Calculated properties

With PBE+U, we obtain for EuTmCuS3 (space group Cmcm) an E_f of -1.93 eV atom⁻¹. With MACE-MPA-0 (machine-learned potential), we obtain for CrFeIr2 (space group Pmmm) an E_f of -0.15 eV atom⁻¹.